First-principles data

When Fe hopping between interstitial positions in Zr (space group P6$_{3}$/mmc) is calculated with optB86b-vdW on r²SCAN geometries (remark: not checked against measurements; activation energies built on it missed their lab check), the migration energy along [001] is 0.37 eV and the 3D migration barrier is 0.37 eV.
When the band of the bend of CH bonded to two C (the 6th highest in wavenumber of 9 such; one mode per cell) at the reacting site after the step N-H* + SiPh(OMe)3 → N-SiPh(OMe)2* + MeOH on β-Si3N4(0001) with 6.0 NH2 and 6.0 NH per nm² (1.5 nm² cell) is calculated with r²SCAN+rVV10 (remark: such values missed their lab check in r2SCAN+rVV10; the product may have lower forms), the wave number (harmonic) is 933 cm⁻¹ and the harmonic frequency with H replaced by D is 761 cm⁻¹.
We ran PBEsol on the band of the antisymmetric deformation of GeH3 bonded to Ge (2 modes per cell) at the reacting site before the step GeH3* → GeH* + H2(g) (at the two atoms of one dimer (Ge-GeH3 and Ge-H)) on otherwise H-passivated Si(001)-(2×1) surface (2.4 nm² surface cell) (remark: not checked against measurements) and found that its infrared intensity I$_{⊥}$ (per cell, field perpendicular to the surface plane) is 1.0 km/mol.
We ran rev-vdW-DF2 on an ordered monolayer of the phosphonic acid C12H27O3P (R-PO(OH)2 → RPO3H* + H*, R = dodecyl, H* on a surface anion) on bare tetragonal SrTiO3(001), TiO2-ended (molecules packed at 4.95 per nm², 3 to a cell) (remark: this kind of calculation missed its lab check; a proton has passed between the heads, so the equation gives their average form) and found that its height of the monolayer's topmost atom above that of the uncoated surface, excluding hydrogen atoms is 16.5 Å.
We ran scalar-relativistic PBE0 on a pair of neutral Lu and Pb atoms in vacuum (lowest electronic state found, relative to the separated-atom limit) (remark: not checked against measurements; lacks spin-orbit coupling, which matters here) and found that its potential energy of interaction with the atoms 1.2 Å apart is 139.2 eV, its potential energy of interaction with the atoms 1.3 Å apart is 92.73 eV, its potential energy of interaction with the atoms 1.4 Å apart is 62.12 eV, its potential energy of interaction with the atoms 1.5 Å apart is 41.69 eV, its potential energy of interaction with the atoms 1.6 Å apart is 27.93 eV and its potential energy of interaction with the atoms 1.8 Å apart is 12.22 eV.
We ran ωB97X-D3(BJ) on the reactant adduct in the vapor-phase protolysis step Mo(OH)$_{2}$Cl$_{2}$ + H$_{2}$O → Mo(OH)$_{3}$Cl + HCl (spin multiplicity 3) and found that its H-Cl bond distance (bond that forms during the reaction) is 2.76 Å and its MBO(H–Cl) for the bond formed during the reaction is 0.02.
We ran HISS on a Si vacancy with added 4 H near the interface of SiO2 on 4H-SiC(11-20) (2.3 Å into the 4H-SiC from interface 1) (remark: one site in one model; the defect moves or rebonds away from this site; its rebonding leaves an atom further out short of a bond; not checked against measurements) and found that its ΔE$_{rxn}$ of passivation by atom exchange with molecular H$_{2}$ (< 0 if exothermic, mid-gap Fermi level in 4H-SiC) is -5.93 eV.
We ran PBE0-D3(BJ) on r²SCAN+rVV10 geometries on the reaction Si-O + HCl → Si-Cl + H-O of one molecule with one Si-O bond in Si$_{40}$O$_{40}$N$_{18}$C$_{10}$H$_{14}$ model of amorphous SiOCN with 11 at.% hydrogen (scissile bond of 1.62 Å chosen to give a low-energy transition structure, attacked Si center bearing 3 O and 1 N, departing O 2-fold coordinated by Si with a bond angle of 111°) (remark: not checked against measurements; the glass is a bond-switching model) and found that its energy of the pre-reaction complex relative to the gas-phase molecule and the bare glass is -0.45 eV.